Calculated properties

B2NP (P-4m2), at 4 GPa by hybrid DFT (HSE06) -> relative change in volume ΔV/V_0 -1.598 %
Sn2MnTe4 (C2/m, monoclinic) by r2SCAN+rVV10 -> average DOS within approximately ±0.4 eV of the Fermi level 0.418 states/eV per atom, spin polarisation near the Fermi level 5.05 %, largest local spin magnetic moment μ_spin 4.311 Bohr magnetons
HfSnS4 (I-4, tetragonal) by DFT (LDA) (remark: doubtful: it relaxed to a cell whose proportions differ from the given one's by over 8%) -> calculated minimum vertical band gap 1.429 eV
RhNiHg2 (P4/mmm, tetragonal) by hybrid DFT (HSE06) -> elastic stiffness constant C13 130.2 GPa, elastic stiffness constant C33 183.8 GPa, elastic stiffness constant C44 84.04 GPa, polycrystalline Poisson's ratio ν (Hill average) 0.341, polycrystalline longitudinal elastic wave velocity v_l 3.870 km/s, aggregate shear-wave velocity V_S 1.903 km/s
NbPd2P2 (P-3m1) by AM05 -> average DOS within approximately ±0.2 eV of the Fermi level 0.540 states/eV per atom
ZnInGaGeN4 (Pm, monoclinic) by HISS+SOC -> calculated minimum vertical band gap 2.129 eV
BaSr2La (P4/mmm) by hybrid DFT (HSE06) -> average DOS within approximately ±0.2 eV of the Fermi level 1.076 states/eV per atom, average Fermi velocity 2.341 10⁵ m/s
Ta4Cu3 (P6/mmm) by hybrid DFT (HSE06) -> calculated band-gap energy 0.00 eV